tetragonal TaNbW4Mo10 (P4/mmm) / DFT (LDA) (remark: doubtful: it includes the strain energy of another functional's geometry) / energy of mixing from NbW2Mo5 and TaW2Mo5 in the I4/mmm structure: -0.226 meV/atom